DFT results

Q: What does r²SCAN give for YGa2Ge2 (P-3m1)?
A: The real part ε1 of the complex permittivity for 633 nm light is 3.0 and the Im(ε) at 633 nm is 23.

Q: What does r²SCAN give for orthorhombic SrMgPd (Pnma, No. 62)?
A: The real part ε1 of the complex permittivity for 633 nm light is -9.3 and the Im(ε) at 633 nm is 13.

Task: estimate the r2SCAN+rVV10 result for orthorhombic Ba₂TiSe₃S (Immm, No. 71).
Answer: real part ε1 of the complex permittivity for 633 nm light 4.8 and Im(ε) at 633 nm 12

Q: What does r²SCAN give for cubic Cr₆GaAl (Pm-3, No. 200)?
A: The real part ε1 of the complex permittivity for 633 nm light is 10 and the Im(ε) at 633 nm is 19.

Q: What does r²SCAN give for Li2ScSbO (P4/mmm)?
A: The real part ε1 of the complex permittivity for 633 nm light is 8.9 and the Im(ε) at 633 nm is 7.5.

Q: What does r²SCAN give for tetragonal LaRuPdGe₂ (I-4m2, No. 119)?
A: The real part ε1 of the complex permittivity for 633 nm light is -3.0 and the Im(ε) at 633 nm is 17.

Task: estimate the r²SCAN result for tetragonal Ba₂Pt₄GeAs₃ (P-4m2, No. 115).
Answer: real part ε1 of the complex permittivity for 633 nm light -2.9 and Im(ε) at 633 nm 12

Task: estimate the r²SCAN result for Au2HfIn (P4/mmm).
Answer: real part ε1 of the complex permittivity for 633 nm light -5.4 and Im(ε) at 633 nm 19

Q: What does r²SCAN give for monoclinic Pd₄Zn₃In₂ (C2/m, No. 12)?
A: The real part ε1 of the complex permittivity for 633 nm light is -9.9 and the Im(ε) at 633 nm is 8.8.

Task: estimate the r²SCAN result for monoclinic La₃Ni₂Ga₃ (C2/m, No. 12).
Answer: real part ε1 of the complex permittivity for 633 nm light -2.6 and Im(ε) at 633 nm 22

Q: What does r²SCAN give for orthorhombic Y₂CoCuAl₄ (Amm2, No. 38)?
A: The real part ε1 of the complex permittivity for 633 nm light is 0.57 and the Im(ε) at 633 nm is 21.

Task: estimate the r²SCAN result for Ca3Mg2Al (Cmmm).
Answer: real part ε1 of the complex permittivity for 633 nm light -6.0 and Im(ε) at 633 nm 12

Q: What does r²SCAN give for LiMgPd4Sn2 (R-3m)?
A: The real part ε1 of the complex permittivity for 633 nm light is -6.7 and the Im(ε) at 633 nm is 3.0.

Task: estimate the r²SCAN result for hexagonal Sr₂Zn₂GeSi (P-6m2, No. 187).
Answer: real part ε1 of the complex permittivity for 633 nm light 8.3 and Im(ε) at 633 nm 24

Task: estimate the r²SCAN result for orthorhombic Ca₂In (Pnma, No. 62).
Answer: real part ε1 of the complex permittivity for 633 nm light -5.3 and Im(ε) at 633 nm 15

Q: What does r2SCAN+rVV10 give for RhAuBi4 (C2/c)?
A: The real part ε1 of the complex permittivity for 633 nm light is 0.57 and the Im(ε) at 633 nm is 27.

Q: What does r2SCAN+rVV10 give for tetragonal LaCuBi₂ (P4/nmm, No. 129)?
A: The real part ε1 of the complex permittivity for 633 nm light is 7.5 and the Im(ε) at 633 nm is 18.

Q: What does r²SCAN give for Co3Ni2 (R-3m)?
A: The real part ε1 of the complex permittivity for 633 nm light is -12 and the Im(ε) at 633 nm is 22.

Task: estimate the r²SCAN result for orthorhombic HoNiGe₃ (Cmmm, No. 65).
Answer: real part ε1 of the complex permittivity for 633 nm light 1.7 and Im(ε) at 633 nm 23

Q: What does r²SCAN give for antiperovskite Mn₃AgN (Pm-3m, No. 221)?
A: The real part ε1 of the complex permittivity for 633 nm light is 7.3 and the Im(ε) at 633 nm is 18.

Q: What does r²SCAN give for hexagonal YAu₃ (P6₃/mmc, No. 194)?
A: The real part ε1 of the complex permittivity for 633 nm light is -12 and the Im(ε) at 633 nm is 9.8.

Q: What does r²SCAN give for tetragonal Ni₅ZnSe (P4/mmm, No. 123)?
A: The real part ε1 of the complex permittivity for 633 nm light is -13 and the Im(ε) at 633 nm is 21.

Task: estimate the r²SCAN result for orthorhombic Nb₂Al₃ (Fdd2, No. 43).
Answer: real part ε1 of the complex permittivity for 633 nm light 5.8 and Im(ε) at 633 nm 18

Task: estimate the r²SCAN result for tetragonal LaCu₄AsP₂ (P4/nmm, No. 129).
Answer: real part ε1 of the complex permittivity for 633 nm light 13 and Im(ε) at 633 nm 20

Task: estimate the r²SCAN result for orthorhombic CaLa₂Sn₅ (Cmcm, No. 63).
Answer: real part ε1 of the complex permittivity for 633 nm light -3.0 and Im(ε) at 633 nm 26

Q: What does r²SCAN give for ZrBe (Cmcm)?
A: The real part ε1 of the complex permittivity for 633 nm light is -2.0 and the Im(ε) at 633 nm is 15.

Task: estimate the r2SCAN+rVV10 result for monoclinic SrBiAuSe₃ (P2₁/m, No. 11).
Answer: real part ε1 of the complex permittivity for 633 nm light 13 and Im(ε) at 633 nm 4.1

Q: What does r²SCAN give for ScHf2Sb (Cmcm)?
A: The real part ε1 of the complex permittivity for 633 nm light is 2.9 and the Im(ε) at 633 nm is 17.

Q: What does r²SCAN give for orthorhombic CaYAu₂In₄ (Amm2, No. 38)?
A: The real part ε1 of the complex permittivity for 633 nm light is -2.1 and the Im(ε) at 633 nm is 27.

Q: What does r²SCAN give for monoclinic Zr₃In₇ (C2/m, No. 12)?
A: The real part ε1 of the complex permittivity for 633 nm light is 1.9 and the Im(ε) at 633 nm is 26.

Task: estimate the r²SCAN result for triclinic Pd₅Ag₂Au₂ (P-1, No. 2).
Answer: real part ε1 of the complex permittivity for 633 nm light -7.3 and Im(ε) at 633 nm 18

Q: What does r²SCAN give for tetragonal TiFeRhPt (I-4m2, No. 119)?
A: The real part ε1 of the complex permittivity for 633 nm light is 9.0 and the Im(ε) at 633 nm is 38.